DFT results

cubic TaN(100) deposited on tetragonal BaTiO3(100)
functional: r2SCAN+rVV10
remark: this method failed a lab check: work of separation
work of separation: 2.16 J/m²

Ag(111) deposited on SrMg(111)
functional: r2SCAN+rVV10
work of separation: 1.68 J/m²
shortest distance across: 2.72 Å
contact potential: 1.44 eV